crystal	symmetry	case	theory	remark	result
Hf4S7Se	Cm	sheet, 1 layer	rev-vdW-DF2	-	electron affinity 5.25 eV
Cs$_{2}$VBr$_{6}$	Fm$\bar{3}$m, #225	-	WC	-	max. atomic spin moment m$_{s}$ 1.201 μB
PtNiAl$_{2}$	I$\bar{4}$m2, #119	silver-on-platinum substitution, 1-in-9 replacement	r²SCAN	-	D(E) averaged from about 0.4 eV below to about 0.4 eV above E$_{F}$ 0.234 states/eV per atom
MgAgBi	P4/nmm	Ge substituting for Bi, 1 in 8	r²SCAN	-	unit-cell edge length a 4.471 Å; c-axis length 6.881 Å; mean dopant–neighbour distance over the 9 closest atoms 2.888 Å; volume change per atom -2.580 %
ZrW2Cr3N6	P312	-	PBEsol	-	D(E) averaged from about 0.4 eV below to about 0.4 eV above E$_{F}$ 0.567 states/eV per atom; spin polarization near E$_{F}$ 9.98 %; max. atomic spin moment m$_{s}$ 1.134 μB
TiVInC	P-3m1	neutral Ti vacancy, 32-atom cell	r²SCAN	-	D(E) averaged from about 0.4 eV below to about 0.4 eV above E$_{F}$ 0.614 states/eV per atom
Sc$_{2}$SbBi	Pbcm, #57	-	rev-vdW-DF2	-	calculated band gap 0.00 eV
bismuth tantalate (BiTaO$_{4}$)	P$\bar{1}$, #2	phosphorus-on-oxygen substitution (site 3 of 8), 1-in-16 replacement	OFR2	-	total magnetization of the cell 1 μB; max. atomic spin moment m$_{s}$ 0.360 μB
Y₅AuTe₄	-	(001)-oriented film, about 9 Å thick (on the ordered crystal's own axes), with Sc for the outermost Y	HSE06	-	D(E) averaged from about 0.2 eV below to about 0.2 eV above E$_{F}$ 0.482 states/eV per atom
CaCdPH	P6$_{3}$mc, #186	lutetium-on-calcium substitution, 1-in-8 replacement	MS-B86bl	doubtful	ΔE$_{sub}$ 1.15 eV
Co$_{3}$NiSiGe	Pmn2$_{1}$, #31	-	mTASK	-	D(E) averaged from about 0.4 eV below to about 0.4 eV above E$_{F}$ 0.519 states/eV per atom; spin polarization near E$_{F}$ -34.86 %; max. atomic spin moment m$_{s}$ 1.286 μB
ZrCuGe	Pnma, #62	hafnium-on-zirconium substitution, 1-in-8 replacement	vdW-DF2	doubtful: it includes the strain energy of another functional's geometry	ΔE$_{sub}$ 0.37 eV
RbScGeCl6	P312	-	PBEsol	-	incompressibility 17 GPa
Ruddlesden–Popper Sr$_{3}$Ti$_{2}$O$_{7}$	I4/mmm, #139	sodium-on-strontium substitution (12-fold site), 1-in-6 replacement	mTASK	-	total magnetization of the cell 1 μB; max. atomic spin moment m$_{s}$ 0.213 μB
Ti$_{8}$Ga$_{4}$CN$_{3}$	P$\bar{3}$m1, #164	aluminum-on-gallium substitution (site 1 of 2), 8.33% Al-doped	r²SCAN	-	unit-cell edge length a 3.020 Å; c-axis length 26.57 Å; mean dopant–neighbour distance over the 12 closest atoms 2.904 Å; volume change per atom 0.065 %
Rb2PdI2Br4	I4/mmm	neutral I-on-Br antisite, 36-atom cell, from the pure elements	PBEsol	-	E$_{form}$ 0.32 eV
KNaPH	P3m1	(11-20) surface, 7.4 Å film	LDA	-	E$_{vac}$ − E$_{VBM}$ 3.00 eV
La$_{8}$As$_{3}$P$_{3}$N	R$\bar{3}$m, #166	-	MS-B86bl	-	D(E) averaged from about 0.4 eV below to about 0.4 eV above E$_{F}$ 0.550 states/eV per atom
PdAu6In2	C2/m	(100) surface, 8.9 Å film	r²SCAN	-	surface energy per unit area 0.89 J/m2
ScHfRuCo	P4mm, #99	-	r²SCAN	-	D(E) averaged from about 0.4 eV below to about 0.4 eV above E$_{F}$ 0.355 states/eV per atom; spin polarization near E$_{F}$ 27.29 %; max. atomic spin moment m$_{s}$ 1.139 μB
NbW3Co3NiGe4	Pm	-	r²SCAN+rVV10	-	formation energy per atom -0.08 eV per atom
Hg2CuTi-type Mn$_{2}$CoGe	-	lead-on-cobalt substitution, 1-in-8 replacement	PBEsol+DMFT	-	maximum long-time d-shell magnetic moment in the paramagnetic phase 2.919 μB; largest unscreened (instantaneous) d-shell local moment 3.208 μB
PdGa	P213	(001) surface, 9.8 Å film	r²SCAN+D3(BJ)-ATM	doubtful: it includes the strain energy of another functional's geometry	surface energy per unit area 1.40 J/m2
HfPd4Zn5	P4/mmm	-	N12	-	D(E) averaged from about 0.2 eV below to about 0.2 eV above E$_{F}$ 0.410 states/eV per atom
Sr4Pb4SiGe3	Pm	-	MACE-MPA-0 (machine-learned potential)	-	incompressibility 37 GPa
Ni$_{4}$Au$_{2}$CuAg$_{2}$	C2/m, #12	-	HSE06	doubtful: it includes the strain energy of another functional's geometry	formation energy referenced to the C2/m phases of Ni$_{4}$Au$_{2}$Ag$_{3}$ and Ni$_{4}$Au$_{2}$Cu$_{3}$ 7.059 meV/atom
SrCuZnGe$_{2}$(100) surface	P4/nmm, #129	8.6 Å thin film	r²SCAN+SOC	doubtful	D(E) averaged from about 0.2 eV below to about 0.2 eV above E$_{F}$ 0.438 states/eV per atom
Pt$_{8}$Ni(100) surface	I4/mmm, #139	16.5 Å thin film	HSE06	doubtful: it includes the strain energy of another functional's geometry	surface energy per unit area 1.79 J/m2
La$_{2}$Ni	C2/m, #12	-	r²SCAN	doubtful: it relaxed to a cell whose proportions differ from the given one's by over 8%	lowest zone-centre optic mode frequency (negative when imaginary) 47.13 cm^-1
V$_{3}$Al	Pm$\bar{3}$n, #223	-	r²SCAN	-	D(E) averaged from about 0.4 eV below to about 0.4 eV above E$_{F}$ 1.432 states/eV per atom
Fe$_{3}$AuO	Cmcm, #63	boron-on-oxygen substitution, 1-in-6 replacement	HISS	-	total magnetization of the cell 60.19 μB; max. atomic spin moment m$_{s}$ 3.438 μB
KScSe$_{2}$(11$\bar{2}$0) surface	R$\bar{3}$m, #166	9.9 Å thin film	LDA	doubtful: it includes the strain energy of another functional's geometry	surface energy per unit area 0.67 J/m2